Calculated properties

crystal  space group  theory  ΔHf [eV atom⁻¹]
trigonal AlIn₃N₆Sc₂  P3m1  PBEsol  -0.75